First-principles data

[a collision-limit estimate on r2SCAN-D4//PBE0-D3(BJ)] gas-phase reaction RuCpI(CO)2 → RuI(CO)2 + Cp (remark: not checked against measurements): log10 of an upper bound on the high-pressure rate constant in s⁻¹ at 200 °C = -16.9, log10 of an upper bound on the high-pressure rate constant in s⁻¹ at 300 °C = -10.2, log10 of an upper bound on the high-pressure rate constant in s⁻¹ at 400 °C = -5.6
[DFT-r2SCAN] Cu on the Ni site at the (011) twin boundary in MnP-type NiSi, 1 solute atom per 0.66 nm² (remark: not checked against measurements): segregation energy at the most stable site, relative to a substitutional site in bulk NiSi (negative = favorable segregation) = -0.30 eV
[HSE06 on r2SCAN geometries] low-density a-InGaZnO₄ (ρ = 4.75 g/cm³), O atom (neighbours Ga at 1.83 Å (which has 4 O), Zn at 1.96 Å (4 O), In at 2.11 Å (3 O); 1.76 Å from the defect) at an O vacancy (charge +1; the missing O was bonded to 1 In, 1 Ga and 2 Zn; nearest metals Zn at 2.1 Å, Ga at 2.2 Å, In at 2.4 Å, Zn at 2.9 Å and Zn at 2.9 Å) (remark: not checked against measurements; a learned potential made the glass; this form is never the stable one in HSE06): A_iso(¹⁷O) = -75.4 MHz, ¹⁷O hyperfine coupling A_xx (smallest-magnitude principal value) = -63.6 MHz, intermediate-magnitude principal component of the oxygen-17 hyperfine interaction = -64.3 MHz, largest-magnitude principal value of the ¹⁷O hyperfine tensor = -98.3 MHz
[LAK on r2SCAN geometries] amorphous indium-zinc oxide (1:1 In:Zn), O atom (bonded to 2 In and 2 Zn at 1.98 to 2.16 Å), quenched sample no. 2, free of defects (remark: such values missed their lab check; a learned potential made the glass): ¹⁷O quadrupolar coupling constant C_Q = 1.60 MHz
[PBE0-D3(BJ)/SMD//B3LYP-D4 with no outer waters] aqueous conversion of [WO2(C6H4NO2)(OH)(H2O)] (distorted octahedral, singlet, ligand bound by 1 carboxyl O and 1 ring N) to [WO2(C6H4NO2)(OH)] (trigonal bipyramidal, singlet, ligand bound by 1 carboxyl O and 1 ring N), balanced by liquid water; ligand, in any protonation state: picolinate (remark: not checked against measurements): standard Gibbs free energy change at 25 °C = 13.4 kJ mol⁻¹
[harmonic transition-state theory on r2SCAN+rVV10//rev-vdW-DF2] the reaction Ti(N(CH3)2)2(NH)Cl* → Ti(N(CH3)2)2NCl* + H* on N/Ti-terminated TiN(100) (remark: the same calculation in rev-vdW-DF2 missed its lab check on barriers): log10(k_1/s⁻¹), forward step, T = 200 °C = -3.4, log10(k_1/s⁻¹), forward step, T = 300 °C = -0.6, log10(k_1/s⁻¹), forward step, T = 400 °C = 1.4, log10 of the reverse rate coefficient in s⁻¹ per surface site at 300 °C, for unit coverages of the reacting species = 5.0
[DFT-HSE06] α-quartz silicon dioxide, Kᵢ, lowest-energy state along the hop path (remark: depends on the cell's size; not checked against measurements): defect relaxation volume in charge state +1 at E_F = E_VBM = 31.1 Å^3, relaxation volume for q = +1, E_F at the CBM = 47.9 Å^3
[ωB97M(2)//PBE0-D3(BJ)] gas-phase reaction V(OEt)4 + NH3 → V(NH2)(OEt)3 + EtOH (remark: not checked against measurements): ΔH_298K for the reaction = 50.9 kJ mol⁻¹
[HSE06 on r2SCAN+rVV10 geometries] W-site-doped 2H-WS₂ (P63/mmc) with an atomic ratio Ta/(W + Ta) of 3.12% (5.7×10²⁰ cm⁻³), bulk layered host at its undoped r2SCAN+rVV10 lattice constants, regularly spaced neutral dopants, without spin-orbit effects (remark: not checked against measurements): free holes per dopant = 1, theoretical undoped band-gap energy E_g0 = 1.576 eV
[r2SCAN on r2SCAN+rVV10 geometries] fluorinated (-111) facet of m-HfO₂ (θ_F = 18.3 nm⁻²), surface Hf atom (bonded to 4 O and 3 F; 2.7 Å below the adsorbate-free surface's top heavy atom) beside intact adsorbed SiMe3Cl, 0.76 nm⁻² coverage (remark: the surface is metastable, as it has a lower form; a bond of the surface opens): Hf Bader charge (ground state) = 2.67 e, Hf Bader charge (core-hole state, incl. hole charge) = 2.84 e
[r2SCAN+rVV10] hydroxylated monoclinic ZrO2(-111), with 4.5 bridging OH per nm², O atom (in C7H12NOZr; bonded to H and Zr, and to Zr of the surface) of the adsorbed product of the step O-Zr(C5H5)(NMe2)2* + H2O → O-Zr(C5H5)(NMe2)(OH)* + HNMe2 (earlier: ZrCp(NMe2)3 binds at O-H and loses NMe2 as HNMe2), coverage 0.75 per nm² (remark: the product may have lower forms): O–H bond length = 0.96 Å, O–Zr bond length = 2.13 Å, d(O–Zr_surf) = 2.19 Å, z coordinate relative to the highest non-hydrogen atom of the slab without adsorbate = 0.8 Å
[scalar-relativistic Hartree-Fock] isolated neutral S–W atom pair, lowest-energy state found, zero impact parameter, as a function of c.m. collision energy (remark: not checked against measurements; lacks spin-orbit coupling, which matters here): r_min at 1 eV = 1.797 Å, r_min at 3 eV = 1.712 Å, r_min at 10 eV = 1.549 Å, r_min at 30 eV = 1.335 Å, r_min at 100 eV = 1.062 Å, r_min at 300 eV = 0.820 Å
[RPBE//rev-vdW-DF2] reaction Ru(cymene)(tmm)* → Ru(cyclo[C(C(CH3)2)CHCHC(CH3)CHCH])(tmm)* + H* on Ru(0001) precovered with 5.0 H per nm², 1.59 nm² cell, cymene: p-cymene, tmm: trimethylenemethane (remark: the search may have missed a lower arrangement of the layer; any barrier to entering the layer is left out): E_a,app (from the gas-phase reactant) = 1.57 eV
[PBE0-D3(BJ)//ωB97X-D3(BJ)] intermediate complex in the ligand exchange MoO₂Br₂ + Al(CH₃)₂Cl → MoO₂BrCl + Al(CH₃)₂Br in the gas phase, singlet state, old and new bonds both present (remark: not checked against measurements): 298 K enthalpy referenced to the isolated reactants = -45.9 kJ mol⁻¹
[scalar-relativistic r2SCAN] isolated neutral Ga–Tl atom pair, lowest-energy state found, classical scattering from the repulsive branch, Ga incident on Tl at rest, as a function of laboratory energy (remark: not checked against measurements): S_n at 134 eV = 246 eV Å², S_n at 402 eV = 481 eV Å², S_n at 1341 eV = 902 eV Å², S_n at 4023 eV = 1500 eV Å²
[transition-state theory on optB88-vdW//r2SCAN+rVV10] bare Mo(110), reaction MoOCl4 → MoOCl4* (between the inhibitors) at a full inhibitor layer of butanal (bound by butanal → C4H7O* + ½ H2; 5.9 per nm²), less one molecule per cell,, 1.54 nm² cell, gas at 10 Pa (remark: not checked against measurements; from a constrained structure, not a true saddle; other bonds change too; the adsorbed precursor is ionized, so this holds only at about one per cell; the product can fall back, so it assumes a further step that takes 1 s; the top may be a constrained point on the way into the layer; with estimated vibrations): log10 of the net rate per site in s⁻¹ at 250 °C, ignoring competing reactions = -0.1, log10 of the net rate per site in s⁻¹ at 400 °C, ignoring competing reactions = -0.6, log10 of the net rate per site in s⁻¹ at 550 °C, ignoring competing reactions = -2.7